Simulation summary

r2SCAN+U, with HSE06's ε∞ run on LiO5V2 (Pmn21) finished: highest Γ-point phonon frequency including LO–TO splitting = 1079 cm^-1, greatest of the three principal refractive indices = 2.20
r2SCAN+U, with HSE06's ε∞ run on Ni9O10Zn (P-1) finished: highest Γ-point phonon frequency including LO–TO splitting = 591 cm^-1, birefringence in the static limit = 0.11
r2SCAN+U, with HSE06's ε∞ run on CrO6SbZr (P42nm) finished: highest Γ-point phonon frequency including LO–TO splitting = 793 cm^-1
r2SCAN, with HSE06's ε∞ run on LuO6RuSr2 (P21/c) finished: highest Γ-point phonon frequency including LO–TO splitting = 765 cm^-1, birefringence in the static limit = 0.22
r2SCAN+U+rVV10, with HSE06's ε∞ run on Gd2Mo3O12 (C2/c) finished: highest Γ-point phonon frequency including LO–TO splitting = 965 cm^-1, birefringence in the static limit = 0.579
r2SCAN+U, with HSE06's ε∞ run on BaCo2(PO4)2·H2O (C2) finished: highest Γ-point phonon frequency including LO–TO splitting = 3681 cm^-1
r2SCAN+U, with HSE06's ε∞ run on Mg8Mn3O11 (R-3m) finished: highest Γ-point phonon frequency including LO–TO splitting = 697 cm^-1, inverse effective dielectric constant (1/ε_∞ − 1/ε_0) = 0.216
r2SCAN+U, with HSE06's ε∞ run on Gd2O6W (P212121) finished: highest Γ-point phonon frequency including LO–TO splitting = 839 cm^-1, birefringence in the static limit = 0.363
r2SCAN+U, with HSE06's ε∞ run on CrGeO5Y (Pbam) finished: highest Γ-point phonon frequency including LO–TO splitting = 880 cm^-1, inverse effective dielectric constant (1/ε_∞ − 1/ε_0) = 0.1645
r2SCAN, with HSE06's ε∞ run on CaO4Y (Cm) finished: highest Γ-point phonon frequency including LO–TO splitting = 1199 cm^-1, birefringence in the static limit = 0.459
r2SCAN, with HSE06's ε∞ run on Ca2InO6Ru (C2/m) finished: highest Γ-point phonon frequency including LO–TO splitting = 774 cm^-1, birefringence in the static limit = 2.67
r2SCAN+U, with HSE06's ε∞ run on MgO10V4 (P-1) finished: highest Γ-point phonon frequency including LO–TO splitting = 1006 cm^-1, width of the range with a negative dielectric constant within the 770–1250 cm⁻¹ window = 54.6 cm^-1
r2SCAN, with HSE06's ε∞ run on AsGd3O7 (Pnma) finished: highest Γ-point phonon frequency including LO–TO splitting = 728 cm^-1, width of the range with a negative dielectric constant within the 770–1250 cm⁻¹ window = 0 cm^-1
r2SCAN+U, with HSE06's ε∞ run on monoclinic cobalt(II) metavanadate finished: highest Γ-point phonon frequency including LO–TO splitting = 987 cm^-1, birefringence in the static limit = 1.234
r2SCAN+U, with HSE06's ε∞ run on FeMn2O6Ta (R3) finished: highest Γ-point phonon frequency including LO–TO splitting = 750 cm^-1, greatest of the three principal refractive indices = 2.27
r2SCAN+U, with HSE06's ε∞ run on Mg4O5V (I4/m) finished: highest Γ-point phonon frequency including LO–TO splitting = 705 cm^-1, inverse effective dielectric constant (1/ε_∞ − 1/ε_0) = 0.194